Simulation summary

BaInPdCd (space group R3m) by r2SCAN+SOC → density of electronic states g(E) within roughly 0.2 eV on either side of the Fermi level 0.618 states/eV per atom, average Fermi velocity 4.508 10⁵ m/s
Mg2SeTe (space group P3m1), at 6 GPa by revPBE0 → V/N 26.9 A^3/atom
TiAu4 (space group I4/m) by PBEsol+DMFT → largest local d moment surviving at long times in the paramagnet 0.348 μ_B, max. d-shell μ_inst 1.687 μ_B, quasiparticle mass enhancement 1.293
Cu2SiSe3 (space group Cc) by r2SCAN+SOC → V/N 20.7 A^3/atom
BaSrHf3O8 (space group Cm) by DFT-PBEsol → E_form -3.38 eV/atom
AgGaSO5 (space group C2/c) by DFT-r2SCAN (remark: without LO-TO splitting) → highest optical phonon frequency at Γ 1102 1/cm
Cu2HgSnSe2Te2 (space group Fmm2) by DFT-r2SCAN → V/N 27.4 A^3/atom
Hf2V3Cr (space group R-3m) by MACE-MPA-0 (machine-learned potential) (remark: doubtful: it relaxed to a cell whose proportions differ from the given one's by over 8%) → polycrystalline shear modulus in the Voigt-Reuss-Hill approximation 46.71 GPa, Young's modulus E in the Hill approximation 127.5 GPa, elastic stiffness constant C11 220.5 GPa, elastic stiffness constant C12 121.9 GPa, elastic stiffness constant C13 130.4 GPa, elastic stiffness constant C33 213.1 GPa